At the DFT (PBEsol) level, Ga randomly substituted for Al in Al (Fm-3m) (concentration of 5.8 per 100 host sites) shows a density of states at the Fermi level of 0.40 states/(eV atom).